DD-PBE0 on HSE06 geometries gives a missing O atom complexed with a substitutional F impurity at the O site (v_O–F_O) in hexagonal lanthanum sesquioxide (charge -3, spin 1, on the O site with 6 La at a mean 2.73 Å and the O site with 4 La at a mean 2.39 Å, about C1 symmetry, nucleus: O with 4 La at 2.30 to 2.46 Å, 2.43 Å from the atom with the most spin) (remark: the ground state is unsure) a ¹⁷O A_iso of -1.51 MHz, a ¹⁷O dipolar hyperfine coupling T (A∥ = a_iso + 2T) of 1.47 MHz, an e²qQ/h for ¹⁷O of -1.22 MHz and a ∫(ρ↑ − ρ↓) dV over the atom's Voronoi cell of 0.118 electrons.
DD-PBE0 on HSE06 geometries predicts that a substitutional Os impurity at the Sn site (Os_Sn) in rutile tin(IV) oxide (charge +1, spin 3/2, about D2h symmetry, nucleus: O with 1 Os at 1.98 Å and 2 Sn at 2.12 Å, 1.98 Å from the atom with the most spin, mean of 2 alike) has a ¹⁷O A_iso of -1.23 MHz, a ¹⁷O dipolar hyperfine coupling T (A∥ = a_iso + 2T) of -3.81 MHz, an e²qQ/h for ¹⁷O of 6.38 MHz and a ∫(ρ↑ − ρ↓) dV over the atom's Voronoi cell of 0.108 electrons.
HSE gives Os on Ti's site in tetragonal SrTiO3 [I4/mcm] (charge +1, spin 3/2, about C1 symmetry, nucleus: O with 1 Os at 1.95 Å, 1 Ti at 1.98 Å and 2 Sr at 2.70 Å, 1.95 Å from the atom with the most spin, mean of 2 alike) (remark: some of the distortion may be the host's own) a ¹⁷O A_iso of -1.65 MHz, a ¹⁷O dipolar hyperfine coupling T (A∥ = a_iso + 2T) of 3.39 MHz, an e²qQ/h for ¹⁷O of -4.00 MHz, a quadrupole asymmetry parameter of 0.02, a ∫(ρ↑ − ρ↓) dV over the atom's Voronoi cell of 0.128 electrons and a spin-up minus spin-down s occupation in the atom's PAW sphere of 0.001 electrons.
HSE predicts that a missing Si atom complexed with a missing O atom (v_Si–v_O) in zircon-type ZrSiO4 (charge -1, spin 1/2, about C1 symmetry, nucleus: O with 2 Zr at 2.07 to 2.15 Å and 1 O at 2.23 Å, with the most spin) (remark: this charge is never the stable one) has a ¹⁷O A_iso of -58.5 MHz, a ¹⁷O dipolar hyperfine coupling T (A∥ = a_iso + 2T) of -130 MHz, an e²qQ/h for ¹⁷O of -14.9 MHz, a quadrupole asymmetry parameter of 0.24, a ∫(ρ↑ − ρ↓) dV over the atom's Voronoi cell of 0.876 electrons and a spin-up minus spin-down s occupation in the atom's PAW sphere of 0.014 electrons.
HSE predicts that an interstitial H atom complexed with a substitutional F impurity at the O site (H_i–F_O) in hafnon (hafnium(IV) silicate) (charge -1, spin 1/2, about C1 symmetry, nucleus: O with 1 Si at 1.61 Å and 2 Hf at 2.20 Å, 2.2 Å from the atom with the most spin) (remark: this charge is never the stable one) has a ¹⁷O A_iso of 1.96 MHz, a ¹⁷O dipolar hyperfine coupling T (A∥ = a_iso + 2T) of -1.96 MHz, a ∫(ρ↑ − ρ↓) dV over the atom's Voronoi cell of 0.042 electrons and an integrated p spin density inside the atomic PAW sphere of 0.002 electrons.
DD-PBE0 on HSE06 geometries gives a substitutional N impurity at the O site complexed with a substitutional Ga impurity at the Zn site (N_O–Ga_Zn) in ZnO (zinc monoxide) (charge +1, spin 1/2, about Cs symmetry, nucleus: O with 4 Zn at 1.94 to 2.03 Å, 3.16 Å from the atom with the most spin) a ¹⁷O A_iso of -9.21 MHz, a ¹⁷O dipolar hyperfine coupling T (A∥ = a_iso + 2T) of -9.12 MHz, an e²qQ/h for ¹⁷O of -0.99 MHz and a ∫(ρ↑ − ρ↓) dV over the atom's Voronoi cell of 0.051 electrons.
HSE predicts that Ca on Zr's site next to Ti on Zr's site in monoclinic ZrO2 [P21/c] (charge -1, spin 1/2, about C1 symmetry, nucleus: O with 3 Zr at 2.16 to 2.20 Å and 1 O at 2.17 Å, with the most spin) (remark: this charge is never the stable one) has a ¹⁷O A_iso of -68.7 MHz, a ¹⁷O dipolar hyperfine coupling T (A∥ = a_iso + 2T) of -93.8 MHz, an e²qQ/h for ¹⁷O of -9.05 MHz, a quadrupole asymmetry parameter of 0.12, a ∫(ρ↑ − ρ↓) dV over the atom's Voronoi cell of 0.585 electrons and a spin-up minus spin-down s occupation in the atom's PAW sphere of 0.012 electrons.
PBEsol on HSE06 geometries gives an interstitial Ir atom (Ir_i) in alpha-aluminum(III) oxide [R-3c] (charge 0, spin 1/2, about C1 symmetry, nucleus: O with 3 Al at 1.84 to 1.88 Å and 1 Ir at 2.01 Å, 2.01 Å from the atom with the most spin) (remark: this charge is never the stable one) a ¹⁷O A_iso of -23.1 MHz, a ¹⁷O dipolar hyperfine coupling T (A∥ = a_iso + 2T) of -11.7 MHz, an e²qQ/h for ¹⁷O of -4.15 MHz and a ∫(ρ↑ − ρ↓) dV over the atom's Voronoi cell of 0.068 electrons.
DD-PBE0 on HSE06 geometries gives Mo on Ti's site in rutile TiO2 [P42/mnm] (charge 0, spin 1, about C2h symmetry, nucleus: O with 2 Ti at 1.96 to 1.97 Å and 1 Mo at 1.99 Å, 1.99 Å from the atom with the most spin, mean of 2 alike) a ¹⁷O A_iso of 2.78 MHz, a ¹⁷O dipolar hyperfine coupling T (A∥ = a_iso + 2T) of -1.69 MHz, an e²qQ/h for ¹⁷O of 1.57 MHz and a ∫(ρ↑ − ρ↓) dV over the atom's Voronoi cell of 0.028 electrons.
PBEsol on HSE06 geometries predicts that C on O's site next to Zr on Hf's site in monoclinic HfO2 [P21/c] (charge +1, spin 1/2, on the O site with 3 Hf at a mean 2.08 Å, about C1 symmetry, nucleus: O with 1 C at 1.45 Å, 2 Hf at 2.21 Å and 1 Zr at 2.22 Å, 1.45 Å from the atom with the most spin) has a ¹⁷O A_iso of -5.86 MHz, a ¹⁷O dipolar hyperfine coupling T (A∥ = a_iso + 2T) of -12.3 MHz, an e²qQ/h for ¹⁷O of -6.77 MHz and a ∫(ρ↑ − ρ↓) dV over the atom's Voronoi cell of 0.079 electrons.
PBEsol on HSE06 geometries gives an interstitial Na atom complexed with a substitutional B impurity at the Si site (Na_i–B_Si) in α-quartz silicon(IV) oxide (charge -1, spin 1/2, about C1 symmetry, nucleus: O with 2 Si at 1.60 to 1.72 Å and 1 Na at 2.16 Å, 1.72 Å from the atom with the most spin) (remark: this charge is never the stable one) a ¹⁷O A_iso of -24.0 MHz, a ¹⁷O dipolar hyperfine coupling T (A∥ = a_iso + 2T) of -1.14 MHz, an e²qQ/h for ¹⁷O of -5.40 MHz and a ∫(ρ↑ − ρ↓) dV over the atom's Voronoi cell of 0.013 electrons.
HSE predicts that a substitutional P impurity at the O site (P_O) in c-diindium trioxide (charge +2, spin 1/2, about C1 symmetry, nucleus: O with 1 P at 1.61 Å and 2 In at 2.25 to 2.26 Å, 1.61 Å from the atom with the most spin) (remark: this charge is never the stable one) has a ¹⁷O A_iso of -11.1 MHz, a ¹⁷O dipolar hyperfine coupling T (A∥ = a_iso + 2T) of -18.5 MHz, an e²qQ/h for ¹⁷O of 6.31 MHz, a quadrupole asymmetry parameter of 0.88, a ∫(ρ↑ − ρ↓) dV over the atom's Voronoi cell of 0.103 electrons and a spin-up minus spin-down s occupation in the atom's PAW sphere of 0.002 electrons.
r²SCAN on HSE06 geometries gives a substitutional Mn impurity at the Hf site (Mn_Hf) in ordered Hf0.5Zr0.5O2 [Pc] (polar orthorhombic phase, Hf and Zr in alternate (001) planes, charge -1, spin 2, about C1 symmetry, nucleus: O with 1 Hf at 2.04 Å and 2 Zr at 2.04 to 2.14 Å, 2.71 Å from the atom with the most spin) (remark: in a test radical the isotropic part was over 25% off the all-electron value) a ¹⁷O A_iso of -3.31 MHz and a ¹⁷O dipolar hyperfine coupling T (A∥ = a_iso + 2T) of -0.96 MHz.
PBEsol on HSE06 geometries gives a substitutional Rh impurity at the Mg site (Rh_Mg) in MgO (magnesium monoxide) (charge +2, spin 1/2, about D4h symmetry, nucleus: O with 1 Rh at 1.99 Å and 5 Mg at 2.15 to 2.29 Å, 1.99 Å from the atom with the most spin, mean of 4 alike) a ¹⁷O A_iso of -2.61 MHz, a ¹⁷O dipolar hyperfine coupling T (A∥ = a_iso + 2T) of -13.3 MHz, an e²qQ/h for ¹⁷O of -4.86 MHz and a ∫(ρ↑ − ρ↓) dV over the atom's Voronoi cell of 0.080 electrons.
PBEsol on HSE06 geometries gives a missing O atom complexed with a substitutional N impurity at the O site (v_O–N_O) in C-type yttrium sesquioxide (charge 0, spin 1/2, about C1 symmetry, nucleus: O with 4 Y at 2.23 to 2.30 Å, 2.23 Å from the atom with the most spin) a ¹⁷O A_iso of -8.58 MHz, a ¹⁷O dipolar hyperfine coupling T (A∥ = a_iso + 2T) of -1.60 MHz, an e²qQ/h for ¹⁷O of -0.76 MHz and a ∫(ρ↑ − ρ↓) dV over the atom's Voronoi cell of 0.011 electrons.
DD-PBE0 on HSE06 geometries gives a Zn antisite on the Ga site complexed with a substitutional Li impurity at the Zn site (Zn_Ga–Li_Zn) in monoclinic InGaZnO4 (indium gallium zinc oxide) [P2/m] (Ga and Zn ordered in rows, charge +1, spin 3/2, about C1 symmetry, nucleus: O with 1 Ga at 1.91 Å, 1 Li at 1.97 Å and 1 Zn at 2.03 Å, with the most spin) a ¹⁷O A_iso of -16.5 MHz, a ¹⁷O dipolar hyperfine coupling T (A∥ = a_iso + 2T) of -42.1 MHz, an e²qQ/h for ¹⁷O of -13.7 MHz and a ∫(ρ↑ − ρ↓) dV over the atom's Voronoi cell of 0.836 electrons.